DFT results

YIrSi [Pnma] | DFT (r2SCAN) | unscreened plasma energy of the conduction electrons 2.63 eV | lowest principal unscreened plasma frequency 2.13 eV | lowest plasmon energy 17.96 eV | absorptance averaged over the solar spectrum in the opaque limit 54 % | daylight transmittance of a 10 nm film 31 % | width of the hyperbolic region 0.00 eV
HfCuGe [I4/mmm] | DFT (r2SCAN) | number of 4p electrons per germanium atom in filled states 3.2 | centre of gravity of the occupied Ge 4p states with respect to the Fermi energy -3.53 eV
MgIn2S4 [P-1] | r²SCAN+rVV10 | B/G ratio 2.20 | longitudinal wave speed c_L 4.15 km s⁻¹ | transverse wave speed c_T 2.21 km s⁻¹ | average sound speed v_avg 2.47 km s⁻¹ | Debye temperature (Θ_D) 256 K | minimum phonon thermal conductivity 0.58 W/(m·K)
BaAuScTe2Se [Cmcm] | r²SCAN+rVV10 | formation energy from the elements -1.39 eV atom⁻¹